1. spinel Si3N4, C at the N position: r²SCAN with HSE06 band edges PL FWHM (300 K, electron capture, initial charge 0) 0.70 eV
2. Ca5 S6 Sr1 in C2/m, N at the S position, 8j, frac. coords. 0.24 0.33 0.75: r²SCAN with HSE06 band edges PL FWHM (300 K, electron capture, initial charge 0) 0.49 eV
3. 3C-GaP, P self-interstitial: r²SCAN with HSE06 band edges full width at half maximum of the emission band at 300 K for hole capture at charge -1 0.31 eV
4. Al1 O6 Sc1 Te1 in P-31c, Te on the Al site: r²SCAN with HSE06 band edges (remark: further charges may be stable) PL FWHM (300 K, electron capture, initial charge +2) 0.71 eV
5. In1 S1 Sb1 in C2/m, S monovacancy: r²SCAN+rVV10 with HSE06 band edges full width at half maximum of the emission band at 300 K for hole capture at charge -1 0.34 eV
6. Ge1 Rb2 S3 in C2/m, P at the S position, Wyckoff position 4g (0, 0.26, 0): r²SCAN+rVV10 with HSE06 band edges full width at half maximum of the emission band at 300 K for hole capture at charge -1 0.44 eV
7. P4 Si1 Sn1 Zn2 in I-4, Zn monovacancy, 2c position, (x, y, z) = (0, 0.5, 0.25): r²SCAN with HSE06 band edges (remark: further charges may be stable) PL FWHM (300 K, electron capture, initial charge +2) 0.25 eV
8. S1 Sr3 Te2 in I4/mmm, F at the S position: r²SCAN+rVV10 with HSE06 band edges (remark: further charges may be stable) full width at half maximum of the emission band at 300 K for hole capture at charge 0 0.47 eV
9. Bi12 O20 Sn1 in I23, N at the O position, 8c position, (x, y, z) = (0.39, 0.39, 0.39): r²SCAN with HSE06 band edges (remark: further charges may be stable) PL FWHM (300 K, electron capture, initial charge 0) 0.52 eV
10. Mo2 O11 Ta2 in R-3m, O monovacancy, site multiplicity 18, Wyckoff letter h, frac. coords 0.16 0.84 0.08: r²SCAN+rVV10 with HSE06 band edges (remark: further charges may be stable) full width at half maximum of the emission band at 300 K for hole capture at charge +1 0.78 eV
11. NbSe2Cl2 in P-1, interstitial H: r²SCAN+rVV10 with HSE06 band edges PL FWHM (300 K, electron capture, initial charge 0) 0.32 eV
12. Ag4 Cd1 S7 Si2 in Cc, P at the Si position, 4a site at (0.14, 0.19, 0.72): r²SCAN with HSE06 band edges full width at half maximum of the emission band at 300 K for hole capture at charge 0 0.47 eV
13. Be1 Cd1 P4 Si2 in I-4, As at the Si position, Wyckoff position 2d (0, 0.5, 0.75): r²SCAN with HSE06 band edges full width at half maximum of the emission band at 300 K for hole capture at charge 0 0.27 eV
14. Ba1 O3 Ti1 in C2221, Ba monovacancy, 8c position, (x, y, z) = (0.01, 0.33, 0.1): r²SCAN with HSE06 band edges PL FWHM (300 K, electron capture, initial charge +3) 0.81 eV
15. 8H-SiC in P63mc, B on C's site, site 2b at 1/3 2/3 0.22: r²SCAN with HSE06 band edges PL FWHM (300 K, electron capture, initial charge 0) 0.42 eV
16. Cu4SnP10 in R3m, P vacancy, site 9b at 0.17 0.83 0.33: r²SCAN with HSE06 band edges full width at half maximum of the emission band at 300 K for hole capture at charge 0 0.27 eV
17. cubic perovskite CsCaF3 in Pm-3m, F self-interstitial: r²SCAN with HSE06 band edges PL FWHM (300 K, electron capture, initial charge 0) 0.97 eV
18. Cd4 S3 Se1 in Pmn21, Cd monovacancy, 2a site at (0, 0.16, 0): r²SCAN+rVV10 with HSE06 band edges (remark: further charges may be stable) PL FWHM (300 K, electron capture, initial charge -1) 0.37 eV
19. garnet-type Ca3Zn3Te2O12, Zn monovacancy: r²SCAN with HSE06 band edges PL FWHM (300 K, electron capture, initial charge -1) 0.69 eV
20. O8 Sr2 Zr3 in C2/m, F at the O position, 8j, frac. coords. 0.1 0.22 0.89: r²SCAN with HSE06 band edges (remark: further charges may be stable) full width at half maximum of the emission band at 300 K for hole capture at charge 0 0.67 eV
21. rocksaline MgMoN2, N on the Mo site: r²SCAN with HSE06 band edges full width at half maximum of the emission band at 300 K for hole capture at charge -2 0.26 eV
22. SrZr(PO4)2 in P-1, interstitial Zr: r²SCAN with HSE06 band edges full width at half maximum of the emission band at 300 K for hole capture at charge +3 0.75 eV
23. O14 Pb5 Ti5 in P1, Cl at the O position, 1a site at (0.42, 0.78, 0.89): r²SCAN with HSE06 band edges (remark: further charges may be stable) full width at half maximum of the emission band at 300 K for hole capture at charge 0 0.40 eV
24. BaCa(CO3)2 in P21/m, La on Ca's site: r²SCAN with HSE06 band edges (remark: further charges may be stable) full width at half maximum of the emission band at 300 K for hole capture at charge -1 1.00 eV
25. O9 Sr3 W2 in C2/c, La at the Sr position, Wyck. 4e, frac. coords [0, 0.24, 0.25]: r²SCAN with HSE06 band edges (remark: further charges may be stable) full width at half maximum of the emission band at 300 K for hole capture at charge 0 0.63 eV
26. MoO3-II in P21/m, O monovacancy, Wyck. 2e, frac. coords [0.6, 0.25, 0.18]: DD-RSH-CAM (remark: further charges may be stable) full width at half maximum of the emission band at 300 K for hole capture at charge +1 0.65 eV
27. O6 Sr3 W1 in P21/c, Ho at the Sr position, 2a site at (0, 0, 0): r²SCAN with HSE06 band edges (remark: further charges may be stable) full width at half maximum of the emission band at 300 K for hole capture at charge 0 0.65 eV
28. O8 Si1 Zr3 in I-42m, F at the O position, 8i Wyckoff site with reduced coordinates (0.19, 0.19, 0.16): r²SCAN with HSE06 band edges (remark: further charges may be stable) full width at half maximum of the emission band at 300 K for hole capture at charge 0 0.63 eV
29. wolframite-type MgMoO4 in P2/c, Li on Mg's site: r²SCAN with HSE06 band edges PL FWHM (300 K, electron capture, initial charge 0) 0.69 eV
30. Ba2InTaO6 in Fm-3m, In on Ba's site: r²SCAN with HSE06 band edges (remark: further charges may be stable) PL FWHM (300 K, electron capture, initial charge +1) 0.80 eV
31. As1 Be2 Ge2 P3 in C2, As monovacancy: r²SCAN with HSE06 band edges full width at half maximum of the emission band at 300 K for hole capture at charge -1 0.25 eV
32. Ga2 Ge2 O8 Sr1 in P21/c, Sb at the Ge position, Wyck. 4e, frac. coords [0.44, 0.7, 0.06]: r²SCAN with HSE06 band edges full width at half maximum of the emission band at 300 K for hole capture at charge 0 0.81 eV